With DFT-HSE06, we obtain for Rb2GeBr4 in P21/m a calculated smallest direct gap of 4.04 eV and a calculated band gap with SOC of 4.01 eV.